First-principles data

Si0.84375Ge0.15625–Si0.96875Ge0.03125 heterointerface, strained to Si (001) / HSE06 + spin-orbit coupling / CBM of the second layer relative to the first layer -0.0343 eV / VBM of the first layer relative to the second layer 0.130 eV / calculated band gap Eg of the first layer 1.00 eV / calculated band gap Eg of the second layer 1.10 eV
Zn0.3125Cd0.6875Se/Hg0.4375Zn0.25Cd0.125Mg0.1875Se on InP(001) / HSE06 + spin-orbit coupling / CBM of the second layer relative to the first layer -0.359 eV / VBM of the first layer relative to the second layer -0.120 eV / calculated band gap Eg of the first layer 1.56 eV / calculated band gap Eg of the second layer 1.08 eV
In0.125Ga0.875As–In0.375Al0.5Ga0.125P heterointerface, strained to GaAs (001) / HSE06 + spin-orbit coupling / CBM of the second layer relative to the first layer 0.246 eV / VBM of the first layer relative to the second layer 0.791 eV / calculated band gap Eg of the first layer 1.09 eV / calculated band gap Eg of the second layer 2.13 eV
Hg0.25Cd0.75Se–Hg0.5625Cd0.4375S heterointerface, strained to Hg0.5625Cd0.4375S (001) / HSE06 + spin-orbit coupling / CBM of the second layer relative to the first layer -0.175 eV / VBM of the first layer relative to the second layer 0.377 eV / calculated band gap Eg of the first layer 0.842 eV / calculated band gap Eg of the second layer 1.04 eV
AlAs0.5Sb0.5/GaAs0.5625Sb0.4375 on InP(001) / HSE06 + spin-orbit coupling / CBM of the second layer relative to the first layer -0.446 eV / VBM of the first layer relative to the second layer -0.430 eV / calculated band gap Eg of the first layer 1.57 eV / calculated band gap Eg of the second layer 0.690 eV
In0.25Ga0.75As–Al0.125Ga0.875As0.9375Sb0.0625 heterointerface, strained to GaAs (001) / HSE06 + spin-orbit coupling / CBM of the second layer relative to the first layer 0.292 eV / VBM of the first layer relative to the second layer 0.0677 eV / calculated band gap Eg of the first layer 0.950 eV / calculated band gap Eg of the second layer 1.31 eV
In0.4375Ga0.5625As–In0.4375Al0.5Ga0.0625As0.6875P0.3125 heterointerface, strained to In0.375Al0.625As (001) / HSE06 + spin-orbit coupling / CBM of the second layer relative to the first layer 0.628 eV / VBM of the first layer relative to the second layer 0.384 eV / calculated band gap Eg of the first layer 0.719 eV / calculated band gap Eg of the second layer 1.73 eV
Al0.75Ga0.25P–gallium phosphide heterointerface, strained to Al0.0625Ga0.9375P (001) / HSE06 + spin-orbit coupling / CBM of the second layer relative to the first layer 0.448 eV / VBM of the first layer relative to the second layer -0.444 eV / calculated band gap Eg of the first layer 2.21 eV / calculated band gap Eg of the second layer 2.21 eV
NaTa0.75Nb0.25O3/SrSn0.25Ti0.75O3 on SrTiO3(001) / a dielectric-dependent hybrid + spin-orbit coupling (remark: this method failed a lab check: barrier for electrons) / CBM of the second layer relative to the first layer -0.0232 eV
Zn0.375Cd0.625Se–Hg0.125Cd0.6875Mg0.1875S0.25Se0.625Te0.125 heterointerface, strained to Zn0.3125Cd0.6875Se (001) / HSE06 + spin-orbit coupling / CBM of the second layer relative to the first layer -0.153 eV / VBM of the first layer relative to the second layer -0.0645 eV / calculated band gap Eg of the first layer 1.61 eV / calculated band gap Eg of the second layer 1.39 eV
magnesium sulfide–In0.125Ga0.875As0.75P0.25 heterointerface, strained to Ge (110) / HSE06 + spin-orbit coupling (remark: this method failed a lab check: barrier for electrons) / CBM of the second layer relative to the first layer -0.551 eV
GaAs0.4375P0.5625/GaAs on GaAs0.4375P0.5625(001) / HSE06 + spin-orbit coupling / CBM of the second layer relative to the first layer -0.241 eV / VBM of the first layer relative to the second layer -0.365 eV / calculated band gap Eg of the first layer 2.02 eV / calculated band gap Eg of the second layer 1.42 eV
Si0.6875Ge0.3125–Si0.46875Ge0.53125 heterointerface, strained to Si (110) / HSE06 + spin-orbit coupling / CBM of the second layer relative to the first layer 0.0490 eV / VBM of the first layer relative to the second layer -0.233 eV / calculated band gap Eg of the first layer 0.848 eV / calculated band gap Eg of the second layer 0.663 eV
Zn0.375Cd0.625Se/Zn0.5625Cd0.3125Mg0.125S0.3125Se0.6875 on InP(001) / HSE06 + spin-orbit coupling / CBM of the second layer relative to the first layer 0.320 eV / VBM of the first layer relative to the second layer 0.175 eV / calculated band gap Eg of the first layer 1.62 eV / calculated band gap Eg of the second layer 2.11 eV
In0.6875Ga0.3125As0.5P0.5–In0.4375Al0.5625As heterointerface, strained to InP (001) / HSE06 + spin-orbit coupling / CBM of the second layer relative to the first layer 0.473 eV / VBM of the first layer relative to the second layer 0.109 eV / calculated band gap Eg of the first layer 0.945 eV / calculated band gap Eg of the second layer 1.53 eV
In0.875Al0.125As–In0.875Al0.125P heterointerface, strained to AlAs0.25Sb0.75 (110) / HSE06 + spin-orbit coupling / CBM of the second layer relative to the first layer 0.231 eV / VBM of the first layer relative to the second layer 0.280 eV / calculated band gap Eg of the first layer 0.554 eV / calculated band gap Eg of the second layer 1.06 eV
Ba0.5Ca0.5HfO3–strontium stannate heterointerface, strained to SrZrO3 (001) / a dielectric-dependent hybrid + spin-orbit coupling (remark: this method failed a lab check: barrier for electrons) / CBM of the second layer relative to the first layer -2.15 eV
GaAs0.125Sb0.875/Al0.25Ga0.75As0.25Sb0.75 on AlSb(001) / HSE06 + spin-orbit coupling / CBM of the second layer relative to the first layer 0.122 eV / VBM of the first layer relative to the second layer 0.148 eV / calculated band gap Eg of the first layer 0.310 eV / calculated band gap Eg of the second layer 0.580 eV
AlAs0.25Sb0.75–gallium antimonide heterointerface, strained to AlAs0.25Sb0.75 (110) / HSE06 + spin-orbit coupling / CBM of the second layer relative to the first layer -0.147 eV / VBM of the first layer relative to the second layer -0.663 eV / calculated band gap Eg of the first layer 1.48 eV / calculated band gap Eg of the second layer 0.668 eV
germanium–In0.5Al0.5P heterointerface, strained to Ge (110) / HSE06 + spin-orbit coupling (remark: this method failed a lab check: barrier for electrons) / CBM of the second layer relative to the first layer 0.119 eV
In0.25Ga0.75P–Al0.8125Ga0.1875As0.125P0.875 heterointerface, strained to GaP (001) / HSE06 + spin-orbit coupling / CBM of the second layer relative to the first layer -0.407 eV / VBM of the first layer relative to the second layer 0.472 eV / calculated band gap Eg of the first layer 2.02 eV / calculated band gap Eg of the second layer 2.09 eV
germanium–Si0.15625Ge0.84375 heterointerface, strained to Si0.3125Ge0.6875 (001) / HSE06 + spin-orbit coupling / CBM of the second layer relative to the first layer 0.0224 eV / VBM of the first layer relative to the second layer 0.163 eV / calculated band gap Eg of the first layer 0.699 eV / calculated band gap Eg of the second layer 0.884 eV
Al0.5Ga0.5Sb–In0.3125Al0.6875As0.8125Sb0.1875 heterointerface, strained to In0.9375Al0.0625As (001) / HSE06 + spin-orbit coupling / CBM of the second layer relative to the first layer -0.436 eV / VBM of the first layer relative to the second layer 0.467 eV / calculated band gap Eg of the first layer 1.17 eV / calculated band gap Eg of the second layer 1.20 eV
GaAs0.9375Sb0.0625–Si0.125Ge0.875 heterointerface, strained to Ge (110) / HSE06 + spin-orbit coupling (remark: this method failed a lab check: barrier for electrons) / CBM of the second layer relative to the first layer 0.00223 eV
Ba0.5Sr0.5ZrO3–La0.5Y0.5LuO3 heterointerface, strained to Ba0.5Sr0.5HfO3 (001) / a dielectric-dependent hybrid + spin-orbit coupling (remark: this method failed a lab check: barrier for electrons) / CBM of the second layer relative to the first layer 1.72 eV
cadmium sulfide–magnesium selenide heterointerface, strained to CdS (110) / HSE06 + spin-orbit coupling / CBM of the second layer relative to the first layer 1.22 eV / VBM of the first layer relative to the second layer 0.211 eV / calculated band gap Eg of the first layer 2.11 eV / calculated band gap Eg of the second layer 3.54 eV
BaTiO3/Ba0.5Pb0.5Sn0.25Ti0.75O3 on Ba0.5Pb0.5Sn0.25Ti0.75O3(001) / a dielectric-dependent hybrid + spin-orbit coupling (remark: this method failed a lab check: barrier for electrons) / CBM of the second layer relative to the first layer 0.0418 eV
Zn0.3125Cd0.6875Se/Hg0.3125Mg0.6875Se on Zn0.25Cd0.75Se(001) / HSE06 + spin-orbit coupling / CBM of the second layer relative to the first layer 0.0956 eV / VBM of the first layer relative to the second layer 0.267 eV / calculated band gap Eg of the first layer 1.56 eV / calculated band gap Eg of the second layer 1.92 eV
zinc oxide–Mg0.125Zn0.875O heterointerface, strained to Mg0.125Zn0.875O (0001) / HSE06 + spin-orbit coupling / CBM of the second layer relative to the first layer 0.169 eV / calculated band gap Eg of the first layer 2.47 eV / calculated band gap Eg of the second layer 2.74 eV
InAs/In0.8125Al0.1875As0.125P0.5625Sb0.3125 on GaSb(001) / HSE06 + spin-orbit coupling / CBM of the second layer relative to the first layer 0.619 eV / VBM of the first layer relative to the second layer -0.0818 eV / calculated band gap Eg of the first layer 0.263 eV / calculated band gap Eg of the second layer 0.800 eV
gallium arsenide–In0.5625Al0.4375As heterointerface, strained to In0.4375Al0.5625As (001) / HSE06 + spin-orbit coupling / CBM of the second layer relative to the first layer 0.179 eV / VBM of the first layer relative to the second layer 0.346 eV / calculated band gap Eg of the first layer 0.782 eV / calculated band gap Eg of the second layer 1.31 eV
aluminum antimonide–InAs0.875Sb0.125 heterointerface, strained to AlSb (001) / HSE06 + spin-orbit coupling / CBM of the second layer relative to the first layer -1.46 eV / VBM of the first layer relative to the second layer 0.0149 eV / calculated band gap Eg of the first layer 1.54 eV / calculated band gap Eg of the second layer 0.102 eV